Computed values

## NH2/NH-terminated amorphous Si3N4 (4.3 NH2/nm², 4.3 NH/nm²), reaction Ru(dmbd)(CO)3 → Ru(dmbd)(CO)2* + CO (Ru(dmbd)(CO)3 = tricarbonyl(2,3-dimethylbutadiene)ruthenium), in-plane cell area 1.16 nm², pressure of the gas 10 Pa
transition-state theory on rev-vdW-DF2//r2SCAN+rVV10 results
remark: this method missed its lab check on sticking probabilities; its edge-sharing tetrahedra may be unusually reactive; one patch of a glass that a learned potential made; the slab has a lower form
log10 of net reaction events per site per second at 150 °C, disregarding competing reactions: -13.3
log10 of net reaction events per site per second at 250 °C, disregarding competing reactions: -10.9
log10 of net reaction events per site per second at 350 °C, disregarding competing reactions: -9.2
log10 of net reaction events per site per second at 450 °C, disregarding competing reactions: -7.9

## OH-terminated α-cristobalite SiO2(101) with 4.9 single Si-OH groups per nm², band of the O-H stretch of hydrogen-bonded OH bonded to Si (the lower in wavenumber of 2 such; one mode per cell) at the reacting site after the step O-H* + SiMe2(NMe2)2 → O-SiMe(NMe2)2* + CH4, lateral cell size 1.6 nm²
rev-vdW-DF2 results
remark: the product may have lower forms
mean internuclear distance r of the bonds taking part in the stretch: 1.035 angstrom

## reaction Ni(CH3N(CH3)CHCH(CH3)O)(dmap)* → Ni(dmap)* + CH3N(CH3)CHCH(CH3)O* on Si-terminated NiSi2(111), dmap: 1-dimethylamino-2-propoxide
optB88-vdW//rev-vdW-DF2 results
remark: this method puts whole depositions too far uphill
surface reaction energy ΔE, each adsorbate in its own cell: -1.25 eV

## Cu (Fm-3m, no. 225), step along [011] on the (100) surface, unreconstructed, monatomic step, from vicinal (3 -1 1), terrace width 3.8 Å
LDA on rescaled PBEsol geometries results
remark: rough, as it depends on the slab's thickness; such dipoles came out smaller than the few measured ones
dipole moment per step-edge period μ_step (positive for a work function decrease): 0.031 D

## free-standing HfO2 slab (parent phase: monoclinic P21/c, orientation: (-111), cation layers: 6), bare, doped with 1 Al for Hf and 1 F for O per 44 Å² cell, dopants in the outermost cation layer
r2SCAN+rVV10 results
remark: not checked against measurements
solution energy (taking up corundum and HF and giving off monoclinic HfO2 and H2O): -0.584 eV per Al
doping-induced change in the vacuum level difference (dopant-side surface minus opposite surface): -0.08 eV

## [CeF3(H2O)3](aq) ⇌ [CeF3(OH)]⁻(aq) + 2 H2O + H⁺(aq)
LC-ωPBE-D3(BJ)/SMD//B3LYP-D4 with no outer waters and a literature proton hydration energy results
remark: the same calculation in ωB97M-V/SMD missed its lab check; the method's mean absolute error on like measurements is 4.1 log units
pKa value at 25 °C: 14.0

## 4H-CSi (P63mc, no. 186), defect pair of O replacing C and O replacing C, 4H polytype, charge -1, spin 1/2, on the hexagonal site of C and the hexagonal site of C, about C1 symmetry, nucleus: Si with 1 O at 1.67 Å, 2 C at 1.87 to 1.88 Å and 1 Si at 2.35 Å, 2.92 Å from the atom with the most spin
r2SCAN on HSE06 geometries results
remark: the isotropic part lacks core polarization
²⁹Si isotropic hf coupling (A_xx + A_yy + A_zz)/3: -34.1 MHz
²⁹Si dipolar hyperfine coupling T (A∥ = a_iso + 2T): -5.06 MHz

## regular Al-O bond near the interface of Al2O3 on GaN(0001), 1.6 Å into the amorphous Al2O3 from interface 1, the Ga face, (0001), of GaN against Al2O3, total charge 0, reaction: Al-O + H2O → Al-OH + H-O
HSE06 results
remark: one path at one site in one model; the bonds that change differ from those named; not checked against measurements
ΔE_rxn: 0.51 eV